DFT results

rigid-ion Morse (force field) gives Ba₂TiSnO₆ (P4/mmm, no. 123) a volume per atom of 13.4 Å3/atom.
r2SCAN+D3(BJ) gives C₁₀H₂F₄O₂S (P-1, no. 2) a formation energy per atom of -0.49 eV/atom.
GGA-PBEsol predicts that MgC₂ (P4₂/mnm, no. 136) (+1.5% equibiaxial strain in (100)) has a calculated Eg^dir of 2.732 eV.
Experiment gives unstrained Sc2S3 (Fddd) a band gap of 2.8 eV. HSE06 predicts that Sc₂S₃ (Fddd, no. 70) (-1.2% equibiaxial strain in (001)) has a calculated Eg^dir of 1.910 eV, a directionally averaged hole effective mass (harmonic mean) of 0.492 m₀, a strain-induced change in total energy of 2.525 meV per atom and a mean biaxial stress (tension positive) of -1.609 GPa.
AM05 predicts that a 2D form of AgSb₂BiSe₆ (remark: doubtful) has an electron affinity of 4.95 eV.
GGA-PBEsol predicts that Sn₃Pb₃C₄Ge₂ (P3m1, no. 156) (at 1 GPa) has a DOS near EF (about ±0.4 eV) of 0.230 states/eV per atom.
r²SCAN predicts that MoCo₂Pt (P4/mmm, no. 123) has a formation energy per atom of 0.02 eV/atom.
r²SCAN gives In₅GaAlN₇ (R3m, no. 160) (-1.5% strain applied along the [0001] axis) (remark: doubtful) a directionally averaged hole effective mass (harmonic mean) of 0.677 m₀.